Computed values

Compound & Space group & Theory & ε(0) \\
\hline
KScS₂ & R-3m, rhombohedral & r2SCAN+rVV10 & 12.6 \\
Cs₂NaBiBr₆ & I4/m, tetragonal & r2SCAN+rVV10 & 8.2 \\
ZnSc₂O₄ spinel & - & r2SCAN & 15.5 \\
LiPb₂Br₅ & C2/c, monoclinic & r2SCAN+rVV10 & 34.5 \\